{"compound": "Zr2PdNi3Al2", "space_group": "P3m1", "system": "Ge dopant on an Al site (Ge_Al) (next to 3 Ni and 3 Pd), 1 in 8", "method": "DFT-HSE06", "remark": "doubtful: it includes the strain energy of another functional's geometry", "substitution energy [eV]": -0.02}
{"compound": "Ti2Sn3S6Se4", "space_group": "P-1", "system": "N dopant on a S site (N_S) (next to 1 Ti), 1 in 12", "method": "HSE06+D3(BJ)", "remark": "doubtful: it includes the strain energy of another functional's geometry", "substitution energy [eV]": 2.44}
{"compound": "K2NiF4-type SRO214", "system": "P dopant on an O site (P_O) (next to 1 Ru), 1 in 20", "method": "DFT-r2SCAN", "substitution energy [eV]": 5.46}
{"compound": "IrAg2CuAl4", "space_group": "P3m1", "system": "Au dopant on an Ir site (Au_Ir), 1 in 4", "method": "MACE-MPA-0 (machine-learned potential)", "substitution energy [eV]": 1.02}